First-principles data

Calculations on a neutral sulfur-on-bismuth antisite defect (S_Bi) in monoclinic BiTl2ScS4 [P2/m] (32-atom cell, from the pure elements) with optB88-vdW (remark: doubtful: it includes the strain energy of another functional's geometry) yield a ΔEf of 2.51 eV.
With r2SCAN+rVV10+SOC, we obtain for scandium at the calcium position (Sc_Ca) (12-fold site) in orthorhombic Ca2AsH [Cmcm] (1 in 16) (remark: doubtful: it includes the strain energy of another functional's geometry) a substitutional energy of 0.61 eV.
With HSE06, we obtain for the (11-20) face of trigonal Li6NCl3 [P-3m1] (7.2 Å film) a γ_surf of 0.41 J/m².
Calculations on lead at the iridium position (Pb_Ir) in rhombohedral IrRhB2O6 [R-3] (1 in 4) with r2SCAN yield a computed maximum gap around the Fermi energy of 0.940 eV and a computed gap between the highest occupied and lowest unoccupied levels of 0.000 eV.
Measurements on bulk Pd3Fe (Pm-3m) find a band gap of 0 eV (a metal, no gap). Calculations on the (11-20) face of rhombohedral Pd3Fe [R-3m] (8.2 Å film) with PBEsol yield a computed band gap Eg of 0.00 eV.
Calculations on mercury at the aluminum position (Hg_Al) (8-fold site) in tetragonal Al3Rh2Nb [P4/mmm] (1 in 12) with OFR2 (remark: doubtful: it includes the strain energy of another functional's geometry) yield a substitutional energy of 3.08 eV.
With HSE06, we obtain for monoclinic MoW4Ta [P21/m] a computed band gap Eg of 0.00 eV.
Calculations on a 2D form of tetragonal Bi2O2BrI [P4mm] (2 layers) with LDA (remark: doubtful) yield a CBM depth below vacuum of 5.23 eV.
With r2SCAN+SOC, we obtain for Zr substituting for W (next to 1 Ge and 9 Si) in W3MoGeSi7 [Imm2] (1 in 9) (remark: doubtful: it includes the strain energy of another functional's geometry) a substitutional energy of 0.29 eV.
With OFR2, we obtain for copper at the magnesium position (Cu_Mg) in trigonal AgMgCl3 [P-31m] (1 in 6) a total magnetic moment per cell of 1 μB and a max. atomic spin moment ms of 0.521 μB.
Calculations on La4InCl5 [P-1] with LDA yield an electronic density of states near the Fermi level (within about 0.4 eV) of 0.478 states/eV per atom.
With r2SCAN, we obtain for tetragonal AgPt2Mo [P4/mmm] a formation energy per atom of -0.24 eV atom⁻¹.
Calculations on tetragonal InAlPt4Hf4Sb2 [I-4] with vdW-DF-cx yield a formation energy per atom of -0.89 eV atom⁻¹.
With LDA, we obtain for tetragonal Cu2Zr2SiGeAs2 [P-4m2] a computed band gap Eg of 0.00 eV.
With r2SCAN, we obtain for the neutral sulfur self-interstitial (S_i) in monoclinic Sc6S5 [C2/m] (33-atom cell, S-rich) a ΔEf of -4.01 eV.
Calculations on a neutral yttrium vacancy (V_Y) (14-fold site) in tetragonal Rh5Y4Mg [P4/mmm] (40-atom cell, from the pure elements) with HSE06 (remark: doubtful: it includes the strain energy of another functional's geometry) yield a ΔEf of 4.19 eV.
With GFN1-xTB (tight binding), we obtain for the neutral germanium self-interstitial (Ge_i) in monoclinic Ge10SiC [Cm] (36-atom cell) (remark: doubtful: the average over energy may be far from the value at the Fermi level itself, and can even change the other way) an electronic density of states near the Fermi level (within about 0.4 eV) of 0.096 states/eV per atom.
Calculations on Be substituting for Mg (next to 1 S and 3 Se) in MgCdSSe [Cm] (1 in 8) with PBEsol yield a substitutional energy of 1.04 eV.
Calculations on the (11-20) face of rhombohedral Al3Ga2PAs4 [R3m] (8.0 Å film) with PBEsol yield an E_vac − E_VBM of 5.30 eV.
Calculations on the (110) face of tetragonal Rh4MnHf5 [P4/mmm] (6.8 Å film) with PBEsol yield a ⟨dNN⟩ of 2.702 Å, an extent of the slab's atomic coordinates along the surface normal of 4.710 Å and a closest atom–atom distance of 2.629 Å.
With r2SCAN, we obtain for the (100) face of tetragonal ordered HgSe0.2Te0.8 [I-4] (15.3 Å film) an E_vac − E_VBM of 5.36 eV.
Calculations on the (10-10) face of rhombohedral Cu2CaSi [R-3m] (7.1 Å film) with r2SCAN+rVV10 yield an electron work function of 3.90 eV.
With PBEsol, we obtain for tetragonal InScYN3 [P4/nmm] a second-order elastic constant C13 of 111.4 GPa, a second-order elastic constant C33 of 329.1 GPa, a second-order elastic constant C44 of 120.3 GPa, a Poisson's ratio (Hill) of 0.230, an isotropic aggregate VP of 7.320 km/s and a transverse elastic wave velocity in the polycrystal of 4.332 km/s.
Calculations on a 2D form of tetragonal OsO2Cl2 [I4/mmm] (2 layers) with r2SCAN+D3(BJ)-ATM (remark: doubtful) yield a magnetization M of 0.23 μB/atom.